Simulation summary

We ran PET-OMAD-S (machine-learned potential) on a (110)-oriented orthorhombic La4As2TeS surface [Imma, No. 74] (d_slab = 6.1 Å) and found that its surface energy is 0.49 J/m2. When a (11-20)-oriented trigonal TiNb3C2As2 surface [P3m1, No. 156] (d_slab = 6.5 Å) is calculated with DFT-PBEsol, the surface energy is 2.56 J/m2. When a (001)-oriented monoclinic AgInSn3 surface [C2/m, No. 12] (d_slab = 17.4 Å) is calculated with DFT-PBEsol, the surface energy is 0.58 J/m2. We ran PET-MAD-S 1.6 (machine-learned potential) on a (100)-oriented orthorhombic TaNb2Ru5 surface [Pbam, No. 55] (d_slab = 13.5 Å) and found that its surface energy is 3.10 J/m2.